DFT results

HSE06 hybrid DFT run on BaCuSn [P6_3/mmc, #194] finished: density of states within about 0.4 eV of the Fermi level = 0.553 states/eV per atom